Computed values

Pt2Si in I4/mmm, tetragonal, V_{Si}
functional: RPBE + transition-state theory with r2SCAN vibrations
remark: the same calculation in r2SCAN missed its lab check on diffusion in compounds; a lower path may exist
log10 of the defect's own diffusion coefficient in cm²/s at 300 °C (along c): -29.6